[PET-MAD-S 1.6 (machine-learned potential)] disilver trioxide (Ag2O3) (space group Fdd2, orthorhombic), Ir dopant on an Ag site (Ir_{Ag}), 1 of 12 replaced: substitution energy = -2.57 eV